Calculations on wet-chemical Si-H bond oxidation by aqueous PAA (peracetic acid) in a SiH2(SiH3)-H cluster representing silicon (3 extra explicit H2O, [etchant] = 1 M, multistep oxidation pathway) with r2SCAN-D4/SMD//B3LYP-D4 (remark: this method missed its lab check; the change with temperature is unreliable) yield a per-bond log10 TST rate (rate in s⁻¹) for 1 M etchant at T = 80 °C of -5.7.
Calculations on the hydrolysis of the Si–C bond in Si(OH)3-CH(SiH3)2 (a cluster model of SiC or SiCO) by water in aqueous solution (pure water, 3 explicit water molecules added, via the associative pathway) with ωB97M-V/C-PCM//B3LYP-D4 (remark: this method missed its lab check; the change with temperature is unreliable) yield a decadic logarithm of the Eyring–Polanyi rate per bond in s⁻¹ at 80 °C in neat water of -13.1 and a decadic logarithm of the Eyring–Polanyi rate per bond in s⁻¹ at 160 °C in neat water of -9.9.
With DLPNO-CCSD(T)/CBS//B3LYP-D4 plus ωB97M-V/SMD solvation, we obtain for the cleavage of the Ge–H bond in the SiGe cluster model GeH(SiH3)2–H by HF in aqueous solution (direct reaction in 1 M etchant without forming an adduct, 3 extra explicit solvent waters) (remark: this method missed its lab check; the change with temperature is unreliable; ωB97M-V's barriers for Ge and SiGe are far above those from measured etch rates) a per-bond log10 TST rate (rate in s⁻¹) for 1 M etchant at T = 80 °C of -13.3.
Calculations on the aqueous cleavage of the Ge-N bond of Ge(OH)3-NHGeH3 (a cluster model of germanium oxynitride) by H3PO4 (3 additional explicit H₂O, etchant at 1 mol L⁻¹, associative reaction path) with ωB97M-V/C-PCM//B3LYP-D4 (remark: this method missed its lab check; the change with temperature is unreliable) yield a per-bond log10 TST rate (rate in s⁻¹) for 1 M etchant at T = 80 °C of 6.7 and a per-bond log10 TST rate (rate in s⁻¹) for 1 M etchant at T = 160 °C of 7.7.